Calculations on Sc₂HfMg (space group No. 25) (at 8 gigapascals) with rSCAN yield a calculated band gap of 0.00 eV.
With GGA-PBEsol, we obtain for RuFeCr₂N (space group No. 123) a calculated band gap of 0.00 eV.
With mBJ, we obtain for YAH (AlYO₃) (at 4 gigapascals) a calculated band gap of 5.86 eV.
Calculations on Bi₄Cd₃Nb₂ (space group No. 215) with MS2 yield a calculated band gap of 0.00 eV.